First-principles data

formula  symmetry  system  method  result
MgVO2  C2/m, No. 12  uniaxially strained by +1% along [100]  HSE06  average volume per atom 9.6 Å³/atom
InPbCrF6  P3, No. 143  -  rVV10  compression modulus 22 GPa
Ba2SrS3  Immm  -  HSE06  theoretical smallest direct gap 3.358 eV
Al3NP2  P3m1, No. 156  -  PBEsol  second-order elastic constant C44 41.89 GPa; Poisson's ratio (Voigt–Reuss–Hill average) 0.300; calculated Vickers hardness (empirical relation) 7.117 GPa; polycrystalline longitudinal sound velocity 8.003 km s⁻¹; polycrystalline transverse sound velocity 4.275 km s⁻¹; elastic Debye temperature θ_D 554.7 K